* a free-standing (001) film of 6 cation layers cut from polar orthorhombic (Pca21) ZrO2, polar axis c, 1×2 cell, with 2 × (OH⁻ added on the positive face and H⁺ added on the negative face), doped with 2 In for Zr and 1 O vacancy per 53 Å² cell, dopants in the middle layers: LDA on r²SCAN+rVV10 geometries (remark: not checked against measurements; includes a rearrangement of a face) incorporation energy per In dopant from C-type In2O3, with monoclinic ZrO2 as by-product 0.265 eV per In
* unsupported (100) thin film of β-phase (C2/m) Ga2O3 with a thickness of 6 cation layers, In-doped, 1 In for Ga per 35 Å² cell, dopants in the topmost cation plane, bare, 2 × 1 lateral supercell, indexing cell 12.2 × 3.0 × 5.8 Å: LDA on r²SCAN+rVV10 geometries (remark: not checked against measurements) solution energy (taking up bixbyite In2O3 and giving off β-Ga2O3) -0.101 eV per In, E_vac offset change vs. undoped film (dopant-side face − far face) -0.25 eV
* unsupported (-111) nanosheet comprising 6 cationic layers of m-Hf0.5Zr0.5O2 (P21/c), alternating Hf and Zr layers, bare, 2 In and 1 V_O per 44 Å² cell with In substituted for Hf, dopants in the outermost cation layer: r²SCAN on r²SCAN+rVV10 geometries (remark: not checked against measurements) incorporation energy per In dopant from C-type In2O3, with monoclinic HfO2 as by-product 0.115 eV per In, E_vac offset change vs. undoped film (dopant-side face − far face) -0.57 eV